DD-r2SCANH with spin-orbit coupling gives InTa7O19 (P-6c2) a calculated bandgap energy of 4.18 eV.